Simulation summary

PBEsol+SOC gives CrRu (Pm$\bar{3}$m) a net spin moment of 0.90 Bohr magnetons per atom.